Computed values

oxygen-vacancy–nitrogen complex near the interface of a-SiO2-capped β-Ga2O3(-201), 1.0 Å into the β-Ga2O3 from interface 1 by HSE06 (remark: one site in one model; the passivant doesn't stay bonded at the defect; includes a wider rearrangement of the stack; this method missed its lab check) -> defect transition energy (+5/+4) measured upward from the top of the β-Ga2O3 valence band 1.20 eV, defect transition energy (+4/-1) measured upward from the top of the β-Ga2O3 valence band 1.88 eV
near-interface O vacancy in a-Al2O3/β-Ga2O3(-201), 1.4 Å into the amorphous Al2O3 from interface 1, at a site bonded to 3 Al by TASK (remark: one site in one model; a lower structure may be missing; the same calculation in HSE06 missed its lab check) -> defect transition energy (+2/0) measured upward from the top of the β-Ga2O3 valence band 3.24 eV